First-principles data

| Compound | Space group | Method | Cell volume per atom [A^3/atom] |
|---|---|---|---|
| tetragonal MnCrSbO6 | P42nm, #102 | r2SCAN+U | 10.3 |